## TiNbO4 (space group Pnc2, no. 30), (010) surface plane, 4.7 Å thick layer
DFT (PBE) results
WF: 4.31 eV